{"formula": "barium aluminum sulfide (BaAl2S4)", "sg": "I422, #97", "experiment": "BaAl2S4 (cubic, Pa-3): band gap = 4.1 eV", "xc": "DFT-HSE06", "theoretical smallest direct gap [eV]": 4.932}